the silver copper aluminum fluoride Ag2CuAlF6 in C2/m was studied in r2SCAN, where its average Bader charge of Ag equals 0.72 e, its average Bader charge of Cu equals 0.79 e, its average Bader charge of Al equals 2.64 e and its average Bader charge of F equals -0.81 e. La6Co2In in C2/m was studied in r2SCAN, where its calculated band-gap energy equals 0.00 eV. Within r2SCAN+rVV10 shifted to the HSE06 gap, the cesium thallium chloride Cs11Tl6Cl29 in C2/m is found to have a principal refractive index at 589 nm (axis inclined 24° to c) of 1.92, a refractive index n along [010] at λ = 589 nm of 1.92 and a 589 nm refractive index along an indicatrix axis inclined at 25° to a of 1.93. Ta2NbCr intermetallic in P4/mmm was studied in r2SCAN, where its interband imaginary permittivity ε″ at 0.5 eV equals 60, its interband imaginary permittivity ε″ at 0.75 eV equals 41, its interband imaginary permittivity ε″ at 1 eV equals 34, its interband imaginary permittivity ε″ at 1.25 eV equals 26, its interband imaginary permittivity ε″ at 1.5 eV equals 22 and its interband imaginary permittivity ε″ at 2 eV equals 19.